1. 2H-AlN, Ir$_{\mathrm{Al}}$ center: DD-RSH-CAM closest iridium–nitrogen distance, charge state -1 2.13 Å, off-center displacement of Ir (charge state -1) 0.09 Å, closest iridium–nitrogen distance, charge state -2 2.04 Å, off-center displacement of Ir (charge state -2) 0.45 Å, closest iridium–nitrogen distance, charge state -3 2.06 Å, off-center displacement of Ir (charge state -3) 0.55 Å